Task: estimate the DFT-r2SCAN result for interstitial C at the coincidence interface of Al3Sc(111) with N-terminated WC-type TaN(0001) (one solute atom per 0.87 nm², matched at 1:4 surface cells, rotated by 0°, TaN strained by -1.6% and -1.6%) (remark: not checked against measurements; an idealized interface, with no sites tried inside the TaN).
Answer: E_seg at the most stable site, relative to a bulk Al3Sc interstitial site (negative = bound) -0.09 eV